DFT results

- Sr₄GeN₄ (C2/c): HSE calculated bandgap 1.99 eV
- GeMo4S8 (F-43m): DD-r2SCANH with spin-orbit coupling calculated bandgap 0.63 eV
- BaO3 (Aea2): HSE calculated bandgap 4.49 eV
- Sc₇V₈MoO₃₂ (C2): HSE calculated bandgap 1.14 eV
- Ba₂Si₅N₈ (Pmn2₁): HSE calculated bandgap 4.13 eV; vs experiment: optical gap = 4.0 eV (approximate, reflection spectra)
- KAgS (Pnma): HSE calculated bandgap 3.19 eV
- La2NbO5 (C2/m): an optimally tuned hybrid with spin-orbit coupling calculated bandgap 2.05 eV
- ZnIn₂SnO₆ (R3): HSE calculated bandgap 3.02 eV
- Li₄Sc₂O₅ (R3m): HSE calculated bandgap 4.32 eV
- Nb8FeRh23 (P4/mmm): GGA-PBEsol calculated bandgap 0.00 eV
- MgZn₂Se₃ (Cc): r2SCANh calculated bandgap 2.90 eV
- KAg7(P2O7)4 (C2): HSE calculated bandgap 0.93 eV
- RuNb₈Mo₃O₃₂ (P1): HSE calculated bandgap 1.75 eV
- Zn₇Be₈ReS₁₆ (P1): HSE calculated bandgap 1.39 eV
- BeSiAsP (Cc): DD-r2SCANH with spin-orbit coupling calculated bandgap 1.79 eV
- ThNbN₃ (Cmcm): r²SCAN calculated bandgap 1.36 eV
- ZrGeTe₃ (R3̄): HSE calculated bandgap 0.00 eV
- In₄Se₃S₂ (C2/m): HSE calculated bandgap 0.00 eV
- Sb₂O(SO₄)₂ (P4₁2₁2): HSE calculated bandgap 5.67 eV
- Co₄Pt (I4/m): r²SCAN calculated bandgap 0.00 eV
- Cu2MgSiTe4 (I-42m): HSE calculated bandgap 1.56 eV
- MgHfO3 (R-3): r²SCAN calculated bandgap 5.59 eV
- Mn₂Co₄GaGe (R3̄m): r²SCAN calculated bandgap 0.00 eV
- InF₃ (C2/m): DD-RSH-CAM with spin-orbit coupling calculated bandgap 10.64 eV; vs experiment: InF3 (R-3c): band gap = 8.2 eV
- K₄Hf₅O₁₂ (P3̄m1): DD-r2SCANH with spin-orbit coupling calculated bandgap 5.89 eV
- Cu₂SnSeS₂ (Cmc2₁): HSE calculated bandgap 0.61 eV
- BiGaO₃ (R3c): HSE calculated bandgap 4.25 eV
- Rb₂PdF₅ (P4/mmm): r2SCAN+rVV10 calculated bandgap 1.16 eV
- K₂AgAs (Cmcm): r²SCAN calculated bandgap 1.49 eV
- BaSn₂P₂ (P4₂mc): HSE calculated bandgap 1.43 eV
- Y₇Cu₃Te₁₂ (P1): HSE calculated bandgap 1.02 eV
- Y₄SnN₃ (P6₃/mmc): HSE calculated bandgap 0.00 eV